Computed values

Q: What does r2SCAN meta-GGA give for BiAlO₃ in P2₁/m, monoclinic?
A: The compression modulus is 78 GPa.